First-principles data

We ran DFT-r2SCAN on an O atom (bonded to 2 In, 1 Ga and 1 Zn; to 2 In and 1 Ga without the defect; 2.63 Å from the defect) at an O vacancy holding one H (charge +1; as H on metal; the missing O was bonded to 1 In, 1 Ga and 1 Zn; nearest metals Ga at 2.0 Å, Zn at 2.0 Å, In at 2.2 Å, In at 3.2 Å and In at 3.3 Å) in amorphous In-Ga-Zn-O (In:Ga:Zn = 4:2:3) (remark: such values missed their lab check; a learned potential made the glass; includes a lasting rearrangement of the glass) and found that its quadrupole coupling C_Q of ¹⁷O is 4.24 MHz and its field-gradient asymmetry η is 0.35.
We ran rev-vdW-DF2 on the CH3OH* fragmentation step giving CH3* + OH* on a NiAl(110) slab with an Al/Ni mixed termination (remark: a structure isn't fully relaxed) and found that its C-O distance in the transition state (breaking bond) is 2.42 Å, its magnitude of the transition state's imaginary frequency (rigid slab) is 202 cm-1, its net Bader charge on the adsorbate in the transition state is -0.82 e and its zero-point correction to the forward barrier is -0.20 eV.
When the isolated neutral In–Te diatomic system (ΔE = E_pair − ΣE_atom, lowest electronic state identified) is calculated with scalar-relativistic MP2 (remark: not checked against measurements; less sure, as one determinant describes the pair poorly), the interaction energy (0.8 Å apart) is 730.1 eV.
When the reaction MoCl5 → MoCl4* + Cl* at a full inhibitor layer of ethanol (bound by EtOH + OH* → C2H5O* + H2O; 5.4 per nm²), less one molecule per cell, on non-crystalline Al2O3 with 7.2 surface OH groups per square nanometer (1.11 nm² supercell) is calculated with r²SCAN+rVV10 (remark: not checked against measurements; from a constrained structure, not a true saddle; one patch of a glass that a learned potential made; the slab has a lower form; the true top may be higher), the transition-state energy (relative to the separated reactants) is 1.09 eV, the activation barrier (from the adsorbed state) is 2.03 eV and the shift of the transition-state energy by the inhibitor (inhibited less uninhibited surface, each at its best site) is 2.85 eV.
We ran DD-PBE0 on HSE06 geometries on the N_{Si}-Al_{Si} associate in diamond cubic Si (charge -1, spin 1/2, about Cs symmetry, nucleus: Si with 4 Si at 2.36 Å, 5.87 Å from the atom with the most spin) (remark: the isotropic part lacks core polarization) and found that its isotropic ²⁹Si hyperfine coupling a is -18.4 MHz and its axial ²⁹Si hyperfine coupling b (A∥ = a + 2b) is -1.84 MHz.
We ran r²SCAN with semicore states on an O atom (bonded to 2 Ga and 1 Zn at 1.87 to 2.02 Å) in low-density amorphous InGaZnO4 (5.24 g/cm³) (pristine, quenched model 4) (remark: such values missed their lab check; a learned potential made the glass) and found that its quadrupole coupling C_Q of ¹⁷O is 4.34 MHz.
When an O atom (neighbours Zn at 2.05 Å (which has 4 O), In at 2.13 Å (5 O), In at 2.13 Å (5 O), In at 2.14 Å (6 O); 2.67 Å from the defect) at an O vacancy (charge 0; the missing O was bonded to 3 In and 1 Zn; nearest metals Zn at 1.9 Å, In at 2.1 Å, In at 2.2 Å, In at 2.7 Å and Zn at 3.3 Å) in indium zinc oxide (amorphous, 1 In per 1 Zn) (1 eV broadening, energies calibrated against the measured ZnO peak) is calculated with r²SCAN with a full core hole (remark: not checked against measurements; a learned potential made the glass; the structure isn't a minimum in HSE06; it may ionize in a larger cell), the peak cross-section of the O K-edge absorption (1st of 2 peaks) is 1.02 Mb and the peak cross-section of the O K-edge absorption (2nd of 2 peaks) is 0.33 Mb.
When the CH3O* adlayer on HfSi(210) (Si termination, b < c < a) (surface cell area 1.07 nm²) is calculated with optB88-vdW//rev-vdW-DF2 (remark: not checked against measurements; the surface itself rearranges; at best metastable in rev-vdW-DF2; may be far too high, as forms that rebuild the surface were set aside), the mean formation energy per adsorbate (12.2 per nm², against CH4(g), H2O(g) and H2(g)) is 0.36 eV.
When Ta on Si's site in 4H-SiC in P63mc (on the quasi-cubic site of Si, net spin 1 μB at charge 0 and 2 μB at charge -1) is calculated with HISS (remark: such barriers missed their lab check, and real ones can be far lower), the classical capture barrier from the configuration-coordinate curves (electron capture at charge 0) is 0.03 eV and the Marcus capture barrier (electron capture at charge 0) is 0.03 eV.
When a free-standing 0.95 nm thick (100) film of Rh in Fm-3m (5 atomic layers) is calculated with RPBE on rescaled r²SCAN geometries, the density of states at the Fermi level is 1.54 states/(eV atom).
We ran r²SCAN+rVV10 on a gain peak (mostly the scissor of CH2 bonded to C and Si) in the infrared difference spectrum (after less before, reacting groups only, field normal to the surface, 20 cm-1 line width) of the step O-H* + Si(nPr)(OMe)3 → O-Si(nPr)(OMe)2* + MeOH on hydroxylated (101) face of α-cristobalite SiO2 with 4.9 OH nm⁻² present as single silanols (cell area 1.6 nm²) (remark: such values missed their lab check in r2SCAN+rVV10; the product may have lower forms) and found that its harmonic wavenumber is 1432 cm-1.
We ran r²SCAN+rVV10 with PBEsol's Born charges and ε∞ on a (111) SrTiO3/CaHfO3 perovskite SL (2 and 2 cation planes in turn, stress-free, space group R3, pseudocubic axes a ≤ b ≤ c, single domain at 0 K and fixed strain) (remark: this method missed its lab check; the cell is polar, so this may be a frozen ferroelectric's response; omits the quantum motion that keeps real SrTiO3 non-polar) and found that its lowest principal static permittivity is 37.6, its middle principal static permittivity is 39.0 and its highest principal static permittivity is 39.1.